Computed values

Within r²SCAN, Rb₂AgCl₇ (space group No. 12) is found to have a hole effective mass (harmonic mean over directions) of 2.109 m0.

CsRbBi₂O₅ (space group No. 1) was studied in PBEsol+D3(BJ) (remark: doubtful), where its hole effective mass (harmonic mean over directions) equals 1.308 m0.